## complex of one indium vacancy and 2 additional hydrogen atoms near the boundary between an amorphous Al₂O₃ film and bixbyite-phase In₂O₃(001), in bixbyite In₂O₃, 3.7 Å from interface 1
TASK results
remark: one site in one model; one charge is only metastable; the same calculation in HSE06 missed its lab check
+1/0 ionization level above the VBM of bixbyite In₂O₃: -0.18 eV